monoclinic Pt3Si2 (platinum silicide) (space group P2_1/m, no. 11), (1 1 -1) face; r2SCAN; work function 5.2 eV
trigonal YSiS (space group P3m1, no. 156); r2SCAN; compression modulus 98 GPa
tetragonal ordered Ga0.25Al0.75As (space group P-4m2, no. 115); HSE06; calculated smallest direct band-gap energy Eg,dir 2.08 eV [measured: Ga0.25Al0.75As (alloy, F-43m): smallest direct gap 2.42 eV (300 K, Schottky barrier photoresponse)]
hexagonal DyTa3S6 (dysprosium tantalum sulfide) (space group P6_322, no. 182), (0001) face; r2SCAN; work function 2.4 eV
rhombohedral GaCrO3 (gallium chromium oxide) (space group R3c, no. 161); HSE06; calculated Eg 4.4 eV
orthorhombic RbCeCuSe3 (rubidium cerium copper selenide) (space group Cmcm, no. 63); AMSET (on HSE06's bands); electron drift mobility in the photodiode 0.5 cm2/V·s; μp in the photodiode 7.7 cm2/V·s
orthorhombic NiNb2O6 (nickel niobium oxide) (space group Pbcn, no. 60); r2SCAN+U; shear modulus 76 GPa; elastic modulus 199 GPa
TaWPS (space group Pmm2); r2SCAN; cell volume per atom 15 Å3/atom